DFT results

KO8RbRe2 (C2/m) was studied in r2SCAN, where its average volume per atom equals 19 Å³/atom.
CsLaMgSe3 (Cmcm) was studied in r2SCAN+rVV10, where its energy above the hull (EAH) equals 24 meV atom⁻¹, its crystal binding energy relative to isolated atoms equals 4.35 eV atom⁻¹ and its volumetric mass density equals 4.39 g/cm3.